Simulation summary

## rhombohedral bismuth triselenide, sodium at an interstitial site
r2SCAN+rVV10 results
closest sodium–selenium distance, charge state +1: 2.83 angstrom